crystal & space group & theory & remark & highest zone-center phonon frequency [cm-1] \\
\hline
AgPdLu$_{2}$ & P4/mmm & BEEF-vdW & without LO-TO splitting & 116 \\
In6SbAs5 & Cm & PET-MAD-S 1.6 (machine-learned potential) & without LO-TO splitting & 256 \\